ωB97X-D3(BJ) gives gaseous SrMe2⁻ (doublet, anion of: dimethylstrontium) a center-to-ligand Sr-C separation of 2.599 Å and a C-Sr-C bond angle of 113 degrees.